Ta2V3P2 [C2/m] / r2SCAN / interband ε2 (0.5 eV): 83 / interband ε2 (0.75 eV): 45 / interband ε2 (1 eV): 38 / interband ε2 (1.25 eV): 37 / interband ε2 (1.5 eV): 32 / interband ε2 (2 eV): 24
CsMo3I3Cl4 [P-31c] / HSE06 / calculated band gap: 3.51 eV
Rb$_{5}$N$_{2}$I$_{4}$ [P2/m] / r2SCAN+rVV10 shifted to the HSE06 gap / refractive index at long wavelengths: 1.73 / electronic permittivity: 2.99 / refractive index at 589 nm: 1.78 / birefringence at long wavelengths: 0.060 / birefringence at 589 nm: 0.083 / onset of direct absorption at 1 per μm: 2.79 eV
Zn$_{6}$Ti$_{5}$Zr [Immm] / r2SCAN / electrons per atom (filled shells, Zr 4d): 3.7 / band centre from the Fermi level (filled shells, Zr 4d): -1.82 eV / electrons per atom (filled shells, Ti 3d): 3.2 / band centre from the Fermi level (filled shells, Ti 3d): -1.40 eV / electrons per atom (filled shells, Zn 3d): 9.9 / band centre from the Fermi level (filled shells, Zn 3d): -7.34 eV
iron tetraboride [Immm] / r2SCAN / interband ε2 (3 eV): 15 / interband ε2 (5 eV): 15
C$_{11}$H$_{17}$N$_{5}$S$_{2}$ [P$\bar{1}$] / r2SCAN+rVV10 / distance to the next valence band: 0.00 eV
PdFe$_{2}$O$_{5}$ [C2/c] / r2SCAN+U / elastic constant (C46): 0.0 GPa
NaCl-type cerium monoantimonide, 121Sb Mössbauer spectrum / r2SCAN+rVV10 / isomer shift against InSb (Sb): 1.06 mm/s / quadrupole coupling (Sb): -0.01 mm/s / field gradient Vzz (Sb): 0.018 ×10²¹ V/m² / field gradient's asymmetry (Sb): 0.00
TaNbCS2 [P3m1] / r2SCAN+rVV10 / unscreened plasma energy of free electrons: 3.98 eV / least unscreened plasma energy over polarisations: 1.09 eV / lowest plasmon: 7.13 eV / sunlight absorbed by an opaque piece: 52 % / daylight through a 10 nm film: 50 % / width of hyperbolic range: 0.98 eV
C$_{18}$H$_{10}$S$_{2}$ [P2$_{1}$/c] / r2SCAN+rVV10 shifted to the HSE06 gap / refractive index at 589 nm (at 56° from c): 1.77 / refractive index at 589 nm (along b): 2.12 / refractive index at 589 nm (at 25° from a): 2.65
Pt$_{3}$Pd$_{4}$V [Pmmn] / r2SCAN / calculated band gap: 0.00 eV
Zn$_{3}$Ca [Cmcm] / r2SCAN / states at the Fermi level: 0.47 per eV per atom
NbTaSn$_{2}$Te$_{4}$ [P$\bar{6}$m2] / r2SCAN+rVV10 / nearest neighbours (Nb–Te): 2.77 Å / nearest neighbours (Ta–Te): 2.77 Å / nearest neighbours (Sn–Te): 3.10 Å
USc$_{2}$Rb$_{2}$Te$_{6}$ [C2/m] / r2SCAN+rVV10 / mean Bader charge (Rb): 0.79 e / mean Bader charge (Sc): 1.71 e / mean Bader charge (U): 1.80 e / mean Bader charge (Te): -1.13 e
LaNbNi2Sn2 [Pmn21] / r2SCAN / mean Bader charge (La): 1.37 e / mean Bader charge (Nb): 1.14 e / mean Bader charge (Ni): -0.89 e / mean Bader charge (Sn): -0.37 e
TaTi$_{2}$ [P$\bar{1}$] / r2SCAN / resistivity times mean free path along worst axis: 13.9 ×10⁻¹⁶ Ω m² / spin polarisation of current: 9 %